PBEsol gives Au2ZnSiSe2S2 in C2, #5 an Au-site bond length averaged over the 4 nearest neighbours of 2.612 Å.